Calculated properties

Calculations on InIr5Ti4 (space group P4/mmm, #123) with DFT (r2SCAN) yield a colour CIELAB (L*) of 75, a colour CIELAB (a*) of -2, a colour CIELAB (b*) of -4 and a colour CIELAB (C*) of 5.
With DFT (r2SCAN), we obtain for Au2Ir2La5 (space group Cmce, #64) an electrons per atom (filled shells, La 5d) of 2.2, a band centre from the Fermi level (filled shells, La 5d) of -2.35 eV, an electrons per atom (filled shells, La 4f) of 0.2, a band centre from the Fermi level (filled shells, La 4f) of -2.10 eV, an electrons per atom (filled shells, Ir 5d) of 8.0 and a band centre from the Fermi level (filled shells, Ir 5d) of -2.63 eV.
Calculations on PtNa6As2 (space group R-3m, #166) with DFT (r2SCAN) yield an electron mass (in the ab plane) of 0.42 m_e and an electron mass (along c) of 1.0 m_e.
Calculations on ThLi2Cs2Se4 (space group C2/m, #12) with r²SCAN+rVV10 yield an electron density of states mass of 1.5 m_e, an effective density of conduction states at 300 K of 4.7e+19 per cm³, a distance to the next conduction band of 0.88 eV, a hole mass of 1.5 m_e, a hole density of states mass of 1.5 m_e and an effective density of valence states at 300 K of 4.7e+19 per cm³.
With DFT (r2SCAN), we obtain for ZnRhCoGe (space group F-43m, #216) an elastic constant (C11) of 245 GPa, an elastic constant (C12) of 154 GPa and an elastic constant (C44) of 79.6 GPa.
With DFT (r2SCAN), we obtain for Tl2AuMg3Gd3 (space group P-62m, #189) a resistivity times mean free path along worst axis of 64.6 ×10⁻¹⁶ Ω m².
With r²SCAN+rVV10, we obtain for C16H14Cu2I2N4S2 (space group P2_1/c, #14) an energy of formation of 0.0 eV per atom.
With DFT (r2SCAN), we obtain for Ca2PdAg6 (space group C2/m) a states at the Fermi level per eV per atom of its element (Ca 3d) of 0.37, a states at the Fermi level per eV per atom of its element (Pd 4d) of 0.14 and a states at the Fermi level per eV per atom of its element (Ag 4d) of 0.034.
Calculations on Ru2WSc (space group P4/mmm, #123) with DFT (r2SCAN) yield a highest NQR line (Ru) of 13.9 MHz.
Calculations on PbCa3Na2O6 (space group C2/m, #12) with DFT (r2SCAN) yield an electron mass (at 9° from the normal to the ab plane) of 0.40 m_e, an electron mass (at 9° from a) of 0.50 m_e and an electron mass (along b) of 0.57 m_e.
Calculations on thermessaite (K2AlSO4F3) with DFT (r2SCAN) yield a mean Bader basin volume (K) of 19.6 Å³, a mean Bader basin volume (Al) of 3.1 Å³, a mean Bader basin volume (S) of 3.4 Å³, a mean Bader basin volume (O) of 16.2 Å³ and a mean Bader basin volume (F) of 14.6 Å³.
With DFT (r2SCAN), we obtain for Ru5WTi4 (space group P4/mmm, #123) (remark: metallic, and in good metals electrons carry most of the heat) a bulk over shear modulus of 2.12, a longitudinal sound speed of 6.32 km/s, a transverse sound speed of 3.40 km/s, a mean sound speed of 3.80 km/s, a Debye temperature of 464 K and a minimum lattice thermal conductivity of 1.2 W/(m K).
With r²SCAN+rVV10, we obtain for Ba4AsSe3 (space group Pm-3m) a site moments (As) of 0.63 μB.
With r²SCAN with spin–orbit coupling, we obtain for Na5SnP3 (space group P21/c) a valence spin splitting of 0.00 meV, a valence spin splitting coefficient α of 0.00 eV Å, a conduction spin splitting of 0.00 meV and a conduction spin splitting coefficient α of 0.00 eV Å.
With DFT (r2SCAN), we obtain for Dy6IrO12 (space group R-3) an electron density of states mass of 13 m_e, an effective density of conduction states at 300 K of 1.1e+21 per cm³, a distance to the next conduction band of its spin of 0.01 eV, a hole mass of 4.6 m_e, a hole density of states mass of 4.8 m_e and an effective density of valence states at 300 K of 2.6e+20 per cm³.
Calculations on K2LiVSe4 (space group Fddd) with r²SCAN+rVV10 yield an energy above hull of 0.0 meV/atom, a cohesive energy of 3.62 eV/atom and a density of 3.36 g/cm³.